First-principles data

## the reaction CH3C(CH2)(CH3)NH2* → CH3C(CH)(CH3)NH2* + H* on Mo(110)
harmonic transition-state theory on rev-vdW-DF2 results
remark: this method missed its lab check on barriers
log10 of the forward rate constant in s⁻¹ (200 °C): 9.7
log10 of the forward rate constant in s⁻¹ (300 °C): 10.3
log10 of the forward rate constant in s⁻¹ (400 °C): 10.7
log10 of the backward rate constant in s⁻¹ (300 °C, per site at unit coverages): 3.6

## non-crystalline In–Ga–Zn oxide with [In]:[Ga]:[Zn] = 5:1:6, In atom (with a share of the trapped electrons; neighbours O at 2.18, 2.25 and 2.27 Å; nearest metal Zn at 2.56 Å; 3.16 Å from the defect) at an O vacancy holding one H (charge -1; as H on metal; the missing O was bonded to 2 In and 2 Zn; nearest metals Zn at 1.9 Å, In at 2.1 Å, In at 2.1 Å, Zn at 2.5 Å and In at 3.2 Å)
LAK ΔSCF on r2SCAN geometries results
remark: not checked against measurements; a learned potential made the glass; it may ionize in a larger cell; metals trap two of the electrons, and in HSE06 such forms are almost never as stable as charge +1; without the cell's charged background, about 0.2 eV higher per unit of positive charge
core-level In 3d binding-energy shift (relative to its element's mean in the defect-free film): -0.40 eV

## non-crystalline In–Ga–Zn oxide with [In]:[Ga]:[Zn] = 2:2:1, Ga atom (bonded to 4 O at 1.81 to 1.87 Å) (the lower in coupling of 2 such), defect-free, melt-quenched sample 8
r2SCAN with semicore states results
remark: such values missed their lab check; a learned potential made the glass
quadrupole coupling C_Q of ⁷¹Ga: -18.8 MHz

## fluorinated m-HfO2(001) (7.6 bridging F nm⁻²) after exchange of 1.9 O nm⁻² for 2 F apiece, simulation cell with a 1.05 nm² cross-section parallel to the surface
HSE06//r2SCAN+rVV10 results
remark: the starting surface has a lower form
highest occupied level of the slab (relative to vacuum): -9.59 eV
lowest unoccupied level of the slab (relative to vacuum): -3.69 eV

## wz-Al0.67Sc0.33N with a cation-site In concentration of 12.5%, zero external stress, random alloy modelled by one Al26Sc16In6N48 SQS, no domain walls
DFT-PBEsol results
remark: the same calculation in r2SCAN+rVV10 missed its lab check
piezoelectric constant d33: 24.6 pm/V
piezoelectric constant d31: -9.1 pm/V
piezoelectric constant d15: -3.2 pm/V
piezoelectric constant d33,f of a clamped film (along c): 12.61 pm/V

## carbon (Fd-3m, cubic), decohesion between adjacent (111) planes, fracture between adjacent planes of atoms initially 1.54 Å apart
DFT-r2SCAN results
rigid separation energy (at a rigid opening of 0.15 Å): 0.614 J/m²
rigid separation energy (at a rigid opening of 0.3 Å): 1.936 J/m²
rigid separation energy (at a rigid opening of 0.45 Å): 3.501 J/m²
rigid separation energy (at a rigid opening of 0.6 Å): 5.087 J/m²
rigid separation energy (at a rigid opening of 0.8 Å): 7.064 J/m²
rigid separation energy (at a rigid opening of 1.05 Å): 9.100 J/m²

## aluminium nitride, B_Al-V_Al pair, charge 0, spin 3/2, about C1 symmetry, nucleus: N with 1 B at 1.59 Å and 2 Al at 1.93 to 1.94 Å, with the most spin
r2SCAN on HSE06 geometries results
remark: in a test radical the isotropic part was over 25% off the all-electron value
isotropic ¹⁴N hyperfine coupling a: 17.3 MHz
axial ¹⁴N hyperfine coupling b (A∥ = a + 2b): 12.2 MHz

## Ruddlesden–Popper (RP) compound Sr2TiO4, pseudomorphic (001) layer, in-plane strain ε_xx = ε_yy = 0%, I4/mmm, indexed on the ideal RP cell with b ≥ a
PBEsol on r2SCAN+rVV10 geometries results
remark: not checked against measurements
mean Born effective charge of O along a: -2.95 e
mean Born effective charge of O along b: -2.95 e
mean Born effective charge of O along c: -2.64 e

## amorphous SiO2 with 4.1 OH per nm², reaction [CH3O3S]* + Ru(EtCp)2 → EtCp* + [CH3O3S]Ru(EtCp) (Ru(EtCp)2 = bis(ethylcyclopentadienyl)ruthenium) at a full inhibitor layer of methanesulfonic acid (bound by MeSO3H + OH* → CH3SO3* + H2O; 3.4 per nm²), less one molecule per cell,, 1.45 nm² cell, gas at 10 Pa
transition-state theory on optB88-vdW//r2SCAN+rVV10 results
remark: not checked against measurements; from a constrained structure, not a true saddle; one patch of a glass that a learned potential made; the constraint may raise the top; the slab has a lower form; with estimated vibrations
log10 of the rate constant of the reaction from the adsorbed state in s⁻¹ (250 °C): -24.2

## gaseous CuCp(C2Me2), C2Me2: 2-butyne
PBE0-D3(BJ) results
dipole moment: 3.38 D
HOMO energy: -5.37 eV
theoretical HOMO-LUMO gap: 5.04 eV
zero-point energy: 443.6 kJ/mol
standard entropy at 298 K: 458 J/(mol K)
harmonic wavenumber of the strongest infrared band: 786 cm-1

## layer of adsorbed C5H7O2 on an Ir(211) slab, 1.82 nm² cell, acac: acetylacetonate
rev-vdW-DF2 results
work function (0.5 per nm²): 4.82 eV
mean Bader charge per adsorbate (0.5 per nm²): -0.48 e
work function (1.1 per nm²): 4.29 eV
mean Bader charge per adsorbate (1.1 per nm²): -0.52 e
work function (1.6 per nm²): 4.23 eV
mean Bader charge per adsorbate (1.6 per nm²): -0.57 e

## reactant complex of the gas-phase reaction Ru(chd)(CO)2 + Si(OH)(OSiH3)3 → RuH(OSi(OSiH3)3)(chd)(CO)2, singlet; second reactant: a molecular model of a lone silanol; surface modeled: silica; chd: 1,3-cyclohexadiene
r2SCAN-D4//ωB97X-D3(BJ) results
remark: not checked against measurements
enthalpy at 298 K relative to the separated reactants: -124.8 kJ/mol

## dissociation of an isolated RuBr2(CO)2 molecule into RuBr(CO)2 and Br⁻ upon capture of a free electron
r2SCAN-D4//ωB97X-D3(BJ) results
remark: not checked against measurements
thermochemical threshold energy at 0 K: -0.72 eV

## bare Ru(0001) surface, C atom (bonded to 2 H, C and Al) of intact adsorbed AlEt3, coverage = 0.99/nm2
r2SCAN+rVV10 results
remark: partly dissociated, with a bond stretched by over 18%
bond length C-H: 1.10 Å
bond length C-C: 1.53 Å
bond length C-Al: 1.98 Å
height above the adsorbate-free surface's top heavy atom: 3.7 Å

## bixbyite In2O3 (Ia-3), Cr on In's site, charge +1, spin 1, on the In site with 6 O at a mean 2.19 Å, about C2 symmetry, nucleus: Cr with 6 O at 1.90 to 2.12 Å, part of the defect and with the most spin
DD-PBE0 on HSE06 geometries results
net spin on the atom (in its Voronoi cell): 2.056 electrons

## TiN(111) + 1 ML O (next-layer N sites) + 1/3 ML H (on O), tetrakis(dimethylamido)hafnium adsorbed on a full inhibitor layer of trimethoxy(propyl)silane (bound by Si(nPr)(OMe)3 + H* → SiC5H13O2* + CH4O; 1.8 per nm²), cell footprint 1.62 nm²
optB88-vdW//r2SCAN+rVV10 results
remark: not checked against measurements
molecular adsorption energy (negative if bound): -1.22 eV

## gas-phase ion-pair formation e⁻ + In(CH2SiMe3)Cl2 → In(CH2SiMe3)Cl⁺ + Cl⁻ + e⁻
PBE0-D3(BJ)//ωB97X-D3(BJ) results
remark: not checked against measurements
thermochemical threshold energy at 0 K: 6.94 eV

## initially clean rutile TiO2(110) with 2.6 adsorbed HF molecules per nm², removal of one surface atom as H2O(g), simulation cell with a 1.15 nm² cross-section parallel to the surface
RPBE//r2SCAN+rVV10 results
remark: not checked against measurements; a rebuilt layer, which a real surface needn't reach; an upper bound; sensitive to the slab's thickness
removal energy (at the easiest site found, with any ligands taken from the surface): 0.42 eV

## gaseous C2F3Cl, name: chlorotrifluoroethylene
r2SCAN-D4//ωB97X-D3(BJ) results
remark: this method's mean absolute error is over its lab check's limit
vertical ionization energy: 9.70 eV
adiabatic electron affinity: 0.40 eV

## gaseous Ge(NMe2)2, name: bis(dimethylamido)germanium
ωB97M-V without VV10//ωB97X-D3(BJ) results
remark: not checked against measurements
mean static electronic polarizability: 15.7 Å³

## Σ49 (9-14)[11-2] symmetric tilt grain boundary in fcc Rh
DFT-r2SCAN results
shortest Rh-Rh distance: 2.34 Å

## Σ19 (331) twin boundary in B20 CoSi
DFT-PBEsol results
remark: not checked against measurements; the boundary was relaxed in a higher electronic state
work of separation: 3.96 J/m²

## gaseous ReCl3
PBE0-D3(BJ) results
remark: a ground state's spin is unsure
dipole moment: 0.93 D
HOMO energy: -6.88 eV
theoretical HOMO-LUMO gap: 3.17 eV
zero-point energy: 8.7 kJ/mol
standard entropy at 298 K: 361 J/(mol K)
harmonic wavenumber of the strongest infrared band: 407 cm-1

## the gas-phase dissociative electron attachment e⁻ + H2CS → CH2 + S⁻
PBE0-D3(BJ)//ωB97X-D3(BJ) results
remark: not checked against measurements
thermochemical threshold energy at 0 K: 3.40 eV

## gas-phase ion-pair formation e⁻ + SnCl4(NCMe) → SnCl4⁻ + MeCN⁺ + e⁻, NCMe: acetonitrile
ωB97M-V//ωB97X-D3(BJ) results
remark: not checked against measurements
thermochemical threshold energy at 0 K: 9.73 eV

## Cu (Fm-3m), cleavage through a sheet of Sb on Cu sites in the (111) plane, 4.52 Sb per nm² or 1 per 4 primitive cells of the plane, neutral cell, cut between atomic planes 2.06 Å apart, with Sb on the relaxed surface after cleaving
DFT-r2SCAN results
Bader charge of Sb: 0.00 e
shortest Sb-Cu distance: 2.651 Å
height of Sb above the outermost host atom: 0.80 Å

## elemental silicon (Fd-3m, cubic), decohesion at a (111) layer of interstitial hydrogen atoms, hydrogen sheet concentration 7.8/nm², equivalent to 1 in each primitive planar cell, neutral supercell, split at an interlayer distance of 2.36 Å
DFT-r2SCAN results
remark: not checked against measurements; the guests' form in the crystal is probably only metastable
change in the relaxed work of separation per H atom (its segregation energy from the crystal to the new surface, negative if it embrittles): -2.45 eV
relative change in the relaxed work of separation (from the pure crystal's): -97.6 %
relaxed work of separation (both faces together): 0.076 J/m²

## gaseous WCpH⁺, cation of: (cyclopentadienyl)hydridotungsten
ωB97M-V//ωB97X-D3(BJ) results
ground-state spin multiplicity: 4

## aqueous-phase ligand exchange between [MoF4(H2O)2] and F⁻ yielding [MoF5(H2O)]⁻ + H2O
ωB97M-V/SMD//B3LYP-D4 with no outer waters results
remark: this method missed its lab check; the method's mean absolute error on like measurements is 8.1 log units; a structure keeps a stray imaginary mode
log10 of the binding constant at 25 °C: 18.8
standard Gibbs energy of reaction at 25 °C: -107.3 kJ/mol

## an isolated pair of neutral Se and Ru atoms, lowest electronic state found, the interaction energy over the bare nuclei's repulsion
scalar-relativistic r2SCAN results
remark: not checked against measurements
screening function (0.7 Å apart): 0.0227
screening function (0.8 Å apart): 0.0160
screening function (0.9 Å apart): 0.0113
screening function (1 Å apart): 0.00792
screening function (1.1 Å apart): 0.00543
screening function (1.2 Å apart): 0.00365

## platinum (Fm-3m, cubic), N interstitial at the (111) intrinsic stacking fault
RPBE on r2SCAN geometries results
remark: not checked against measurements
segregation energy (on the lowest site in the fault, negative if bound): -0.177 eV

## surface reaction Ta(NH3)Cl2* → TaCl2* + NH3* on the N termination of ε-phase TaN(10-11)
rev-vdW-DF2 results
remark: this method missed its lab check; the barrier may be too low, as DFT didn't follow the whole path
activation barrier from the adsorbed reactant: 0.42 eV